vdW-DF-cx run on fcc iridium finished: density of states within about 0.4 eV of the Fermi level = 0.941 states/eV per atom